Simulation summary

* the reaction Ru(Me-amd)2(CO)2* → Ru(CH3NC(CH3)NCH2)(Me-amd)(CO)2* + H* on Ru(0001) precovered with 10.1 H per nm², 1.59 nm² cell, Me-amd: N,N'-dimethylacetamidinate: harmonic transition-state theory on rev-vdW-DF2 (remark: this method missed its lab check on clean surfaces' barriers; the search may have missed a lower arrangement of the layer; any barrier to entering the layer is left out; may be too fast, as any rise to the separated fragments isn't counted) log10(reaction probability per collision from the gas) at 300 °C, site blocking by the layer ignored 0.0
* rutile TiO2 (P42/mnm), Sn on Ti's site, with the pure elements as reservoirs: r²SCAN with HSE06 band edges (remark: not checked against measurements) formation energy with the Fermi level at midgap 4.66 eV, most stable charge state with the Fermi level at midgap 0.00 e
* alpha-quartz SiO2 (P3221), Mg on Si's site next to Sn on Si's site, net spin 1 μB at charge +1 and 0 μB at charge 0: HSE06 (remark: it has rearranged away from the named sites; the same atoms are lower as another defect; such values missed their lab check) emission FWHM at 0 K for electron capture in charge state +1 0.62 eV
* α-Al2O3(1-102) after hydroxylation, with 4.1 OH/nm² in terminal and 4.1 OH/nm² in bridging positions, surface Al atom (bonded to 6 O; 1.5 Å below the surface's top heavy atom; one of 5 alike): HSE06 ΔSCF on r²SCAN+rVV10 geometries (remark: its calibration, in a metal, may not carry over) binding energy E_b of the aluminum 2p3/2 level with respect to the vacuum level on a scale anchored to one measured peak 79.13 eV
* surface-bound CH3O on silicon-terminated tetragonal WSi2(112): rev-vdW-DF2 (remark: this method missed its lab check) ΔE_f (vs. CH4(g), H2O(g), H2(g)) -0.39 eV
* diamond cubic Si (Fd-3m), In on Si's site next to interstitial Si, charge 0, spin 1/2, about Cs symmetry, nucleus: Si with 4 Si at 2.36 to 2.37 Å, 4.72 Å from the atom with the most spin: DD-PBE0 on HSE06 geometries (remark: probably depends on the cell's size; the isotropic part lacks core polarization) ²⁹Si isotropic hyperfine coupling constant -78.3 MHz, b(²⁹Si) (A∥ = a + 2b) -1.57 MHz
* amorphous In-Zn-O with In:Zn = 1:3, O atom (bonded to 2 In and 1 Zn; to 2 In and 2 Zn without the defect; 2.44 Å from the defect) at an O vacancy holding two H (charge +2; as one H on metal and a hydroxyl; the missing O was bonded to 2 In and 2 Zn; nearest metals Zn at 1.8 Å, Zn at 2.3 Å, In at 2.5 Å, In at 2.6 Å and Zn at 2.8 Å): HSE06 on r²SCAN geometries (remark: such values missed their lab check; a learned potential made the glass) electric quadrupole coupling constant C_Q of the O-17 nucleus 4.91 MHz
* gaseous EtCOOH, name: propionic acid: CCSD(T)//ωB97X-D3(BJ) vertical ionization potential 10.79 eV, adiabatic IP 10.41 eV
* gaseous Rh(C5Me5)(C2H4), name: (ethylene)(pentamethylcyclopentadienyl)rhodium: ωB97X-D3(BJ) stockholder (Hirshfeld) charge on Rh 0.29 e, Hirshfeld charge on the pentamethylcyclopentadienyl ligand -0.04 e, stockholder (Hirshfeld) charge on the coordinated ethene -0.26 e
* the gas-phase dissociative electron attachment e⁻ + Ge(O)H2 → GeH2 + O⁻: B2GP-PLYP-D3(BJ)//ωB97X-D3(BJ) (remark: not checked against measurements) 0 K thermochemical limit for the reaction 3.24 eV
* hydroxylated monoclinic ZrO2 (-111) surface with a bridging OH density of 4.5 nm⁻², reaction Ru(tmm)(CO)3 → Ru(tmm)(CO)2* + CO (Ru(tmm)(CO)3 = tricarbonyl(trimethylenemethane)ruthenium) at a full inhibitor layer of trimethoxy(propyl)silane (bound by Si(nPr)(OMe)3 + H* → SiC5H13O2* + CH4O; 2.3 per nm²), surface cell area 1.33 nm²: ωB97M-V//r²SCAN+rVV10 (remark: not checked against measurements; from a constrained structure, not a true saddle) transition-state level, with the zero of energy at the separated reactants 4.97 eV, E_TS − E_IS, with the adsorbed state as initial state (IS) 5.52 eV, TS energy on the inhibited surface relative to that on the uninhibited surface, each at its best site 4.28 eV
* Hf0.5Zr0.5O2:Al,Ce (P21/c monoclinic), Al on 12.5% and Ce on 6.25% of cation sites, compensating vacancies on 3.12% of O sites, fully relaxed Hf13Zr13Al4Ce2O62 supercell, one special quasi-random structure: r²SCAN+rVV10 mean static dielectric constant at fixed strain 19.3, minimum principal static dielectric constant (clamped, constant strain) 16.5, intermediate principal component of the static permittivity tensor (clamped) 19.5, maximum principal static dielectric constant, strain-clamped 21.8
* isolated Cu adatom on Co(0001) with 25% Sn in the top layer: RPBE (remark: not checked against measurements; the added element's arrangement is assumed) activation energy for adatom hopping along the easiest direction 0.400 eV
* wurtzite-structure AlN containing 8.33 at.% zinc and 8.33 at.% silicon relative to total cations, fully relaxed Al40Zn4Si4N48 supercell, one special quasi-random structure: r²SCAN+rVV10 basal-plane static dielectric constant at fixed strain 8.13, static dielectric tensor component ε_33 at fixed strain 9.54
* β-Si3N4 (0001) surface with NH2 and NH densities of 6.0 and 6.0 nm⁻², respectively, reaction N-H* + Hf(NEt2)4 → N-Hf(NEt2)3* + HNEt2 (first ligand exchange), 1.50 nm² supercell: ωB97M-V//r²SCAN+rVV10 (remark: not checked against measurements; includes a rearrangement after desorption) energy required to desorb the gaseous product -0.47 eV
* hexagonal Al5W (P6_322), 0.2 atomic percent excess aluminum: PBEsol + dilute-defect thermodynamics (remark: the same calculation in r2SCAN missed its lab check on diffusion in compounds) Q_eff (Al vacancy, ∥ c, 300 °C), formation plus migration 2.43 eV, Arrhenius activation energy of D_c for the Al antisite-vacancy pair at 300 °C, including defect formation and migration 4.99 eV, c-axis effective activation energy for diffusion mediated by Al interstitials at 300 °C, E_f + E_m 4.36 eV
* germanium (100) surface in the 2×1 reconstruction with one fluorine atom at each end of every dimer, etch step F2(g) → F (on a further Ge and a further Ge) + F (on the site's neighbour Ge), with the surface's Ge-Ge parted (the first reaction of F2 near the Ge-Ge dimer bond of (*Ge)2(*GeF)GeF), cell area 1.28 nm²: r²SCAN+rVV10 change Δp in the outward component of the cell's electric dipole moment from the starting surface to the final state with products adsorbed -0.04 e Å
* amorphous indium zinc oxide (5:1 In:Zn) with one O replaced by Cl, at an O site with original In–O bond lengths of 2.10, 2.11 and 2.15 Å, E_F at the CBM, referenced to ½Cl2 and ½O2: HISS (remark: a learned potential made the glass; not checked against measurements; one site in one model; may include the glass's own relaxation) energy of formation for charge state +1 1.38 eV
* wurtzite ZnO (P63mc), Mg on Zn's site next to a vacancy of Zn, charge +1, spin 3/2, about Cs symmetry, nucleus: Zn with 4 O at 1.94 to 2.00 Å, 2.0 Å from the atom with the most spin, mean of 2 alike, the lower in isotropic coupling's size of 2 such: HSE06 (remark: the isotropic part lacks core polarization) a_iso(⁶⁷Zn) -6.29 MHz, axial component (A∥ − A_iso)/2 of the ⁶⁷Zn hyperfine tensor -0.61 MHz
* the gas-phase dissociation ClO2⁻ → ClO + O⁻: ωB97M-V//ωB97X-D3(BJ) (remark: not checked against measurements) dissociation energy at 0 K 3.08 eV
* gas-phase dissociative ionization e⁻ + CH2(SiMe3)2 → CH2SiMe3⁺ (rearranged) + SiMe3 + 2 e⁻, parent molecule: bis(trimethylsilyl)methane: r²SCAN-D4//ωB97X-D3(BJ) (remark: not checked against measurements) 0 K thermochemical limit for the reaction 10.17 eV
* beta-Ga2O3, Ga vacancy, Ga site with 4 O ligands, mean bond length 1.84 Å, net spin moment 2 μB when the charge is -1 and 1 μB when it is -2, metastable geometry at charge -2: HISS + one-dimensional multiphonon theory with HSE06 coupling (remark: one charge is never the lowest (negative U); the host also self-traps holes; from an extrapolated curve; other routes probably dominate; such values missed their lab check badly, and real capture can be far faster) direct non-radiative multiphonon capture cross-section for holes at 300 K, defect initially in charge state -2 1.6e-18 cm²
* the reaction BO* → B* + O* on Si-terminated TaSi2(10-12): rev-vdW-DF2 length of the breaking B-O bond in the transition state 2.12 Å, imaginary frequency of the transition state (magnitude, rigid slab) 203 cm^-1, net QTAIM charge on the adsorbate in the transition state -2.78 e, ZPE correction to E_a,fwd -0.03 eV
* gas-phase ligand exchange between TiF4 and SiCl4 to form TiClF3 and SiCl3F: ωB97M-V//ωB97X-D3(BJ) κ_Eck at 100 °C for the highest-lying TS 1, κ_Eck at 200 °C for the highest-lying TS 1, κ_Eck at 300 °C for the highest-lying TS 1, κ_Eck at 400 °C for the highest-lying TS 1